Calculations on Ba4Zr3TiO12 (P4/mmm) with r2SCAN+rVV10 yield an elongation of the equilibrium shape of 1, a flatness of the equilibrium shape of 1.036, a mean surface energy of the equilibrium shape of 1.39 J/m², a formation energy of a 5 nm particle of -3.444 eV per atom and a sphericity of the equilibrium shape of 0.89.
Calculations on orthorhombic Sc₅Sb₄Se (Immm, no. 71) with r2SCAN+rVV10 yield a formation energy of -1.3 eV/atom.
Calculations on tetragonal Al₂CTe (I4̄2d, no. 122) with r2SCAN meta-GGA yield a theoretical least direct gap of 1.07 eV.
Calculations on neutral V(S) in orthorhombic indium gallium sulfide InGaS₃ (Cmc2₁, no. 36) (S-rich growth conditions) with r2SCAN+rVV10 yield a formation energy of 2.4 eV.
With r2SCAN meta-GGA, we obtain for a (2 1 3) slab of orthorhombic Zr₆C₂O (Pnnm, no. 58) a surface energy of 2.0 J/m2.
Calculations on the (01-12) surface of K3SbSeS3 (R3c) with r2SCAN meta-GGA yield a surface energy of 0.3 J/m2.
With HSE06 hybrid DFT, we obtain for triclinic YNb₂O₅N (P1, no. 1) a magnetic moment of 0.0 μB/atom.
With an optimally tuned hybrid with spin-orbit coupling, we obtain for monoclinic barium silver sulfide Ba₃Ag₂S₄ (C2/m, no. 12) a theoretical band gap of 3.2 eV.
With r2SCAN meta-GGA, we obtain for tetragonal Co₅Ru₁₁ intermetallic (P4/mmm, no. 123) a bulk modulus of 234 GPa.
Calculations on tetragonal Ti₃Mn₂Au intermetallic (P4/mmm, no. 123) with r2SCAN meta-GGA yield a largest atomic moment of 2.77 μB, a magnetisation of 0.00 T, a size of the spin polarisation at Fermi level of 0.00 % and a lead of parallel spins over the best other order of -7 meV per magnetic atom.
With r2SCAN meta-GGA, we obtain for tetragonal cadmium manganese aluminum selenide CdMnAl₄Se₈ (P4̄, no. 81) a bulk modulus of 39 GPa.
With r2SCAN meta-GGA, we obtain for Ruddlesden–Popper Sr₃Ti₂O₇ an elongation of the equilibrium shape of 1, a flatness of the equilibrium shape of 1.33, a share of the equilibrium shape on its main form of face of 40 %, a mean surface energy of the equilibrium shape of 0.97 J/m², a formation energy of a 5 nm particle of -3.288 eV per atom and a sphericity of the equilibrium shape of 0.877.
Calculations on zinc-blende AlN with HSE06 hybrid DFT yield a complexity factor of the holes in HSE06 of 10.9, a hole mass in HSE06, in the lightest direction of 1.37 mₑ, a hole mass in HSE06, in the heaviest direction of 1.37 mₑ, a least vertical distance from the holes' band to the next, near its edge, in HSE06 of 0.00 eV, an assured complexity factor of the holes in HSE06 of 6.9 and an assured density-of-states mass of the holes in HSE06 of 5.04 mₑ.
With r2SCAN+rVV10, we obtain for orthorhombic V₃SiC (Cmcm, no. 63) a density of 5.63 g/cm³, an energy above competing phases of 26 meV/atom, a cohesive energy of 6.11 eV/atom and a states at Fermi level of 0.57 per eV per atom.
Calculations on a (2 1 0) slab of B2 GdZn with r2SCAN meta-GGA yield a work function of 3.4 eV.
Calculations on a (3 1 0) slab of monoclinic FeCo₄Ga intermetallic (C2/m, no. 12) with RPBE yield an adsorption energy of O by RPBE of -0.03 eV, an adsorption energy of C by RPBE of 1.47 eV and an adsorption energy of C less that of O by RPBE of 1.508 eV.
With r2SCAN meta-GGA, we obtain for CuBe8Ge4Si3P16 (I-4) a formation energy of -0.3 eV/atom.
Calculations on trigonal praseodymium aluminum silicide PrAl₂Si₂ (P3̄m1, no. 164) with r2SCAN meta-GGA (remark: 4f moments left out) yield a magnetic moment of 0.0 μB/atom.
Calculations on monoclinic Lu₂O₂(O₂) (C2/m, no. 12) with an estimate of Ce³⁺'s light (r2SCAN+U ΔSCF and a learned potential's force constants, scaled to measurement) yield an estimated energy of Ce³⁺'s 5d-4f emission of 2.43 eV.
With r2SCAN meta-GGA, we obtain for Sc3AlSi2 (Cmcm) a volume of 19 Å³/atom.
Calculations on tetragonal barium vanadium oxide Ba₂V₂O₅ (P4/mmm, no. 123) with r2SCAN meta-GGA yield a formation energy of -2.8 eV/atom.
With r2SCAN meta-GGA, we obtain for Mg15Hf48FeN16 (Fmm2) a volume of 18 Å³/atom.
Calculations on tetragonal mercury indium aluminum sulfide HgInAlS₄ (I4̄, no. 82) with r2SCAN+rVV10 yield a density of 4.62 g/cm³, an energy above competing phases of 27 meV/atom and a cohesive energy of 3.57 eV/atom.
With r2SCANh, we obtain for monoclinic Ag₂₄Sb₇SiS₃₂ (Cm, no. 8) a density of 4.89 g/cm³ and an energy above competing phases of 12 meV/atom.